Calculated properties

MgAl₂O₄ spinel, nickel at the aluminum position, at the chemical-potential limit giving the lowest formation energy, Δμ(Ni) = -1.34 eV, Δμ(Al) = -6.75 eV (elemental references) / r2SCAN with HSE06 band edges (remark: not checked against measurements) / formation energy in the +1 charge state with the Fermi level at the valence band maximum: -1.92 eV / formation energy in the 0 charge state with the Fermi level at the valence band maximum: 0.40 eV / formation energy in the -1 charge state with the Fermi level at the valence band maximum: 3.49 eV / formation energy in the -2 charge state with the Fermi level at the valence band maximum: 10.74 eV
hexagonal La₂O₃, zinc at the lanthanum position, charge -2, spin 1/2, about Cs symmetry, nucleus: La with 7 O at 2.34 to 2.76 Å, 6.16 Å from the atom with the most spin / HSE06 (remark: this charge is never the stable one) / ∫(ρ↑ − ρ↓) dV over the atom's Voronoi cell: 0.003 electrons / d-orbital spin population in the atom's PAW sphere: 0.001 electrons / f-orbital spin population in the atom's PAW sphere: 0.001 electrons